First-principles data

formula  space group  functional  lowest Γ-point phonon frequency excluding acoustic modes (imaginary reported as negative) [1/cm]
V5W2  No. 166  PET-MAD-S 1.6 (machine-learned potential)  127.1
Be8HfNb3  No. 69  PET-MAD-S 1.6 (machine-learned potential)  -58.56
RbKAgAs  No. 11  PET-OMat-S (machine-learned potential)  49.99
Hg4STe3  No. 156  Stillinger-Weber (force field)  26.81